| crystal | symmetry | functional | formation energy [eV/atom] |
|---|---|---|---|
| orthorhombic lanthanum oxide hydroxide | Pmn2_1 | r2SCAN | -2.8 |
| tetragonal Ni2BaS2 | I4/mmm | r2SCAN | -1.0 |